Simulation summary

When Lu$_4$Ti$_3$O$_{12}$ (P1, no. 1) is calculated with r2SCAN meta-GGA, the calculated density is 7.66 g cm⁻³, the E$_{compound}$ − E$_{competing}$ phases is 14 meV per atom and the crystal binding energy relative to isolated atoms is 7.08 eV atom⁻¹.
When NbMo2C2 (R-3m) (spin-orbit: if heavy) is calculated with anisotropic Eliashberg theory in r2SCAN, the superconducting transition temperature from anisotropic Eliashberg theory in r2SCAN, including any correction for spin-orbit coupling is 9.1 K.
We ran r2SCAN+rVV10 on LaBiOSe$_2$ (P4/nmm, no. 129) and found that its total magnetic moment per atom is 0.00 μB per atom.
We ran r2SCAN+rVV10 on RaHfSe$_3$ (Pnma, no. 62) (temperature: 300) and found that its κ$_L$ along c at room temperature (r2SCAN-BTE) is 0.48 W/(m K).
When the HfSnS$_3$(110) surface (P2$_1$/c, no. 14) is calculated with r2SCAN+rVV10, the surface formation energy is 0.42 J/m².
We ran PBEsol, with the gap widened to HSE06's on Cd$_4$BeTe$_5$ (I$\bar{4}$, no. 82) and found that its electronic part of the relative permittivity after widening the bandgap to that of HSE06 is 7.2 and its static dielectric constant with the band gap corrected to the HSE06 value is 10.2.
We ran r2SCAN+rVV10, with independent particles on MnAlSi (P4/nmm, no. 129) (gap: own, wavelength: 365, period: 100, width: 30, height: 150) and found that its film n at 365 nm is 4.34 and its optical constant k of the film at 365 nm is 2.65.
We ran isotropic Eliashberg theory in r2SCAN on NaMgB4 (P6/mmm) (spin-orbit: if heavy) and found that its superconducting critical temperature T$_c$ from the isotropic Eliashberg equations is 20.9 K.
When MgGa2GeN4 (I-42m) is calculated with evGW0 from r2SCAN, the minimum vertical QP gap in eigenvalue-only self-consistent GW with fixed W (evGW0) is 3.96 eV.
When the Zn$_3$Te$_2$S(010) surface (Cmc2$_1$, no. 36) is calculated with r2SCAN meta-GGA, the surface formation energy is 0.32 J/m².
When LiGaAs$_4$ (P2$_1$/c, no. 14) (gap: G0W0, wavelength: 589, thickness: 30) is calculated with an independent-particle absorption spectrum (r2SCAN+rVV10, shifted to G0W0's gap), the calculated energy of the absorption threshold above the fundamental gap is 0.42 eV, the index of refraction at 589 nm is 3.58 and the birefringence at 589 nm is 0.171.
We ran r2SCAN meta-GGA on the HgTa$_3$O$_7$F$_3$(031) surface (Amm2, no. 38) (remark: perhaps lowered by a distortion) and found that its surface formation energy is 0.79 J/m².
We ran the Bethe-Salpeter equation (on r2SCAN's bands) on CH$_3$NH$_3$Na$_2$InSi(BF$_4$)$_2$F$_6$ (R3m, no. 160) (gap: G0W0) and found that its lowest singlet exciton binding energy from the Bethe–Salpeter equation is 1.997 eV, its splitting between the lowest singlet and the lowest bright exciton is 0.000 meV, its offset above S$_1$ of the lowest singlet exciton that is not optically dark is 0.000 meV, its total oscillator strength of the first bright excitonic transition is 4.24 per nm³, its oscillator strength of the first bright exciton along its strongest polarization direction is 6.4 per nm³ and its singlet–triplet exchange splitting of the lowest exciton is 2161.8 meV.
We ran r2SCAN+U on the CaLaFeO$_4$(100) surface (Cmc2$_1$, no. 36) and found that its surface formation energy is 1.04 J/m².
When Sc$_3$MoO$_6$ (R$\bar{3}$, no. 148) is calculated with r2SCAN+U, the calculated density is 4.50 g cm⁻³ and the E$_{compound}$ − E$_{competing}$ phases is 18 meV per atom.
When LiMn$_2$Te$_3$ (R3m, no. 160) is calculated with r2SCAN meta-GGA, the calculated density is 5.21 g cm⁻³, the E$_{compound}$ − E$_{competing}$ phases is 66 meV per atom, the crystal binding energy relative to isolated atoms is 3.11 eV atom⁻¹ and the total DOS at the Fermi energy is 0.28 per eV per atom.